Ti4NbNi in P4/mmm, no. 123
functional: r2SCAN + SOC
orbital moment μ_L of Ni for spins parallel to the a axis: 0.021 Bohr magnetons

MnFe2Pt5 in Cmmm
functional: r2SCAN + SOC
orbital moment μ_L of Mn for b-axis magnetisation: 0.036 Bohr magnetons
orbital moment μ_L of Fe for b-axis magnetisation: 0.048 Bohr magnetons
orbital moment per Mn atom (M ∥ c): 0.039 Bohr magnetons
orbital moment per Fe atom (M ∥ c): 0.041 Bohr magnetons

SrCo2P2N in I4/mmm, no. 139
functional: r2SCAN + SOC
orbital moment per Co atom (M ∥ c): 0.011 Bohr magnetons

MnFeCo2 in P4/mmm
functional: r2SCAN + SOC
orbital moment per Mn atom (M ∥ c): 0.012 Bohr magnetons
orbital moment per Fe atom (M ∥ c): 0.048 Bohr magnetons
orbital moment μ_L of Mn for spins parallel to the a axis: 0.013 Bohr magnetons
orbital moment μ_L of Fe for spins parallel to the a axis: 0.049 Bohr magnetons